Computed values

Pd4Ag3Te in I4/mmm
functional: r2SCAN
Re ε$_r$ at 633 nm wavelength: -5.2
imaginary dielectric function ε$_2$(633 nm): 18

Sr$_3$La$_3$ScTe$_8$ in R-3m
functional: r2SCAN+rVV10
Re ε$_r$ at 633 nm wavelength: 5.6
imaginary dielectric function ε$_2$(633 nm): 0.68

Ba$_2$RhPtIn$_6$ in Immm
functional: r2SCAN
Re ε$_r$ at 633 nm wavelength: -0.72
imaginary dielectric function ε$_2$(633 nm): 26

Ti2WSn in P4/mmm
functional: r2SCAN
Re ε$_r$ at 633 nm wavelength: 3.5
imaginary dielectric function ε$_2$(633 nm): 28

La$_2$Ni$_6$B in R-3m
functional: r2SCAN
Re ε$_r$ at 633 nm wavelength: 9.3
imaginary dielectric function ε$_2$(633 nm): 25

NiRu$_2$B$_2$ in P4/mbm
functional: r2SCAN
Re ε$_r$ at 633 nm wavelength: -9.7
imaginary dielectric function ε$_2$(633 nm): 35

RhSe in R3m
functional: r2SCAN
Re ε$_r$ at 633 nm wavelength: 5.5
imaginary dielectric function ε$_2$(633 nm): 17

ordered Sr$_{0.5}$Ca$_{0.5}$PdGa in P-3m1
functional: r2SCAN
Re ε$_r$ at 633 nm wavelength: -11
imaginary dielectric function ε$_2$(633 nm): 5.9

Sr$_2$Au$_3$Sb in Fmmm
functional: r2SCAN
Re ε$_r$ at 633 nm wavelength: -2.8
imaginary dielectric function ε$_2$(633 nm): 15

La4SiBiSe2 in P2/m
functional: r2SCAN+rVV10
Re ε$_r$ at 633 nm wavelength: 6.4
imaginary dielectric function ε$_2$(633 nm): 6.8

Y6BiSb5 in C2/m
functional: r2SCAN+rVV10
Re ε$_r$ at 633 nm wavelength: 8.6
imaginary dielectric function ε$_2$(633 nm): 12

Ca$_2$Rh$_3$Sb in R-3m
functional: r2SCAN
Re ε$_r$ at 633 nm wavelength: -9.5
imaginary dielectric function ε$_2$(633 nm): 17